According to PBEsol, the band of the twist of CH2 bonded to C and Si (mixed with the rock of CH3 bonded to C; the lower in wavenumber of 2 such; one mode per cell) at the reacting site after the step O-H* + Si(nPr)(OMe)3 → O-Si(nPr)(OMe)2* + MeOH on Q³ α-cristobalite SiO2(101) surface (4.9 SiOH nm⁻²) (1.6 nm² cell) (remark: such values missed their lab check in r2SCAN+rVV10; the product may have lower forms) has a harmonic wavenumber of 978 cm-1. At the PBEsol at r²SCAN's lattice level, a complex of a C-on-Al substitution and a Ge-on-Al substitution in alpha-aluminium oxide [#167] (charge +2, C3 symmetry, local vibrational mode: the highest of 2, 2-fold degenerate) (remark: its lab check passed, but had no case like this) shows a harmonic wavenumber of 1391 cm-1. At the PBEsol level, the band of the Ge-H stretch of GeH bonded to three Si (one mode per cell) at the reacting site after the step AsH3(g) → AsH2* + H* (at the two atoms of one dimer (bare Si and bare Ge)) on clean 2×1-reconstructed Si(001) surface (2.4 nm² cell) (remark: the product may have lower forms) shows a harmonic wavenumber of 2014 cm-1. At the r²SCAN+rVV10 level, a loss peak (mostly the N-H stretch of hydrogen-bonded NH2 bonded to two Si) in the infrared difference spectrum (after less before, reacting groups only, field normal to the surface, 20 cm-1 line width) of the step N-MoF5* + N2H4 → N-MoF4(NHNH2)* + HF (earlier: MoF6 binds at N-H and loses F as HF; one surface proton had also moved) on β-Si3N4(0001) with 6.0 NH2 and 6.0 NH per nm² (1.5 nm² cell) (remark: such values missed their lab check in r2SCAN+rVV10; the product may have lower forms) shows a harmonic wavenumber of 3002 cm-1. According to HSE06 at r²SCAN's lattice, C on O's site in monoclinic HfO2 [P21/c] (charge +4, at a 3-fold site of O, C1 symmetry, local vibrational mode: the 2nd highest of 3, mainly a stretch of O-C) (remark: its lab check passed, but had no case like this) has a harmonic wavenumber of 1245 cm-1. According to RPBE at r²SCAN's lattice, a complex of a C-on-Si antisite defect and a P-on-Si substitution in 4H-carborundum (4H polytype, charge +1, C1 symmetry, local vibrational mode: the 2nd highest of 7, mostly of atoms other than the defect's C and P, in a phonon gap) (remark: its lab check passed, but had no case like this) has a harmonic wavenumber of 712 cm-1.